1. Sr2NBr (R-3m), on the lattice of Sr2NCl: GGA-PBE static dielectric constant κ 13.9
2. LiScS2 (P3m1), in the unit cell of LiAlS2: HSE03 calculated minimum vertical band gap 3.181 eV
3. KFeBr4 (P4/mmm): GGA-PBEsol net magnetization 0.00 μB per atom
4. W2Re2Se7Te (Pm): PBE+D3(BJ) enthalpy of formation -0.28 eV per atom